[HSE06] MnCr2 [P-3m1]: electronic density of states near the Fermi level (within about 0.2 eV) = 0.750 states/eV per atom, avg. Fermi velocity v_F = 5.057 10⁵ m/s
[BEEF-vdW] CuPtW [P4/nmm], (100) facet, 6.9 Å slab: electronic density of states near the Fermi level (within about 0.2 eV) = 0.654 states/eV per atom
[r2SCAN] Ti2Se3 [P2_1/m]: electronic density of states near the Fermi level (within about 0.2 eV) = 0.417 states/eV per atom
[SCAN+rVV10] RhNb2 [I4/mcm]: electronic density of states near the Fermi level (within about 0.2 eV) = 0.802 states/eV per atom